First-principles data

According to PBEsol on r2SCAN geometries, Zn dissolved in trinickel silicide (Ni$_3$Si) (Pm$\bar{3}$m) (chemical potentials bounded by the elemental phases or spontaneous vacancy formation, competing compounds not considered) (remark: the same calculation in r2SCAN missed its lab check; this route is in doubt) has an equilibrium E$_a$ for Ni-vacancy-assisted diffusion from the ground-state site, Ni-rich of 3.58 eV and a Si-rich equilibrium activation enthalpy of diffusion via V_Ni, with its most stable site as the zero of energy of 1.94 eV.